Calculated properties

TiV₅ (100) (Cmmm), 4.3 Å thin film / MACE-MPA-0 (machine-learned potential) / surface energy γ: 2.14 J/m2
CoIr₂Ru₂ (112̄0) (R3m), 5.3 Å thin film / r2SCAN (remark: doubtful) / surface energy γ: 2.92 J/m2
VCoSi (R-3m), (11-20) surface, 3.7 Å film / HISS (remark: doubtful: it includes the strain energy of another functional's geometry) / surface energy γ: 2.22 J/m2
MgRuRhSi (F-43m), (110) surface, 6.3 Å film / r²SCAN+SOC (remark: doubtful: it includes the strain energy of another functional's geometry) / surface energy γ: 1.89 J/m2
Ir₅Ru (100) (Cmmm), 5.7 Å thin film / r2SCAN / surface energy γ: 3.24 J/m2
Co₈Cu (001) (I4/mmm), 7.0 Å thin film / r2SCAN / surface energy γ: 2.42 J/m2
CaCuLaTe₃ (010) (P2₁/m), 8.6 Å thin film / HSE03 (remark: doubtful: it includes the strain energy of another functional's geometry) / surface energy γ: 0.52 J/m2
BaMnN₃ (100) (Cmcm), 6.2 Å thin film / HSE06 (remark: doubtful: it includes the strain energy of another functional's geometry) / surface energy γ: 0.64 J/m2
GePb₄Se₅ (100) (I4), 9.5 Å thin film / LDA (remark: doubtful: it includes the strain energy of another functional's geometry) / surface energy γ: 0.38 J/m2
CoMo₂W₂ (010) (Cm), 6.3 Å thin film / EAM (force field) / surface energy γ: 2.65 J/m2
AsTi₂ (001) (Pnma), 12.2 Å thin film / PBEsol / surface energy γ: 2.00 J/m2
Mo₂V₇ (100) (C2/m), 13.5 Å thin film / PBEsol / surface energy γ: 3.18 J/m2
H₂HfSe₂ (010) (C2/m), 11.4 Å thin film / r²SCAN+SOC (remark: doubtful: it includes the strain energy of another functional's geometry) / surface energy γ: 0.45 J/m2
Mo₄V₃ (100) (I4/mmm), 6.1 Å thin film / PBEsol / surface energy γ: 3.51 J/m2
IrNiSb₂Sr (100) (P4/nmm), 13.6 Å thin film / HISS (remark: doubtful: it includes the strain energy of another functional's geometry) / surface energy γ: 0.89 J/m2
ordered W₀.₅Mo₀.₅Pt₂ (110) (P4/mmm), 5.8 Å thin film / HSE06 (remark: doubtful: it includes the strain energy of another functional's geometry) / surface energy γ: 2.74 J/m2
Fe₂MnNi (112̄0) (R3̄m), 7.3 Å thin film / PET-OMat-S (machine-learned potential) / surface energy γ: 2.49 J/m2
Hf₂IrSi₂ (100) (P4/mbm), 9.3 Å thin film / PET-MAD-S 1.6 (machine-learned potential) / surface energy γ: 2.32 J/m2
HfNbTa (100) (I4mm), 6.7 Å thin film / PBEsol / surface energy γ: 2.36 J/m2
HfSn₆V₆ (101̄1) (P6/mmm), 12.4 Å thin film / PET-MAD-S 1.6 (machine-learned potential) / surface energy γ: 1.55 J/m2
Rb2CuTaSe4 (Fddd), (010) surface, 13.8 Å film / optB88-vdW (remark: doubtful: it includes the strain energy of another functional's geometry) / surface energy γ: 0.35 J/m2
scandium(III) telluride (0001) (R3̄c), 6.6 Å thin film / HISS+SOC (remark: doubtful: it includes the strain energy of another functional's geometry) / surface energy γ: 0.71 J/m2
AlHf₂Pt₂Sb (110) (I4̄2d), 6.6 Å thin film / PBEsol / surface energy γ: 1.94 J/m2
AuScY₂ (100) (Imm2), 7.1 Å thin film / PBEsol / surface energy γ: 1.24 J/m2